Simulation summary

At the r2SCAN+rVV10 level, a tetragonal P4mm PbTiO3(001) ferroelectric capacitor with Pt(001) electrodes under short-circuit boundary conditions (16 cation planes thick, ending in TiO2 below and PbO above, fcc Pt strained to fit the film, abrupt single-domain model) (remark: not checked against measurements; a band edge is near the Fermi level in r2SCAN+rVV10, so carriers may spill into the film) shows a Δ[(φn,top + φn,bottom)/2] between polarization states (up − down) of 0.33 eV.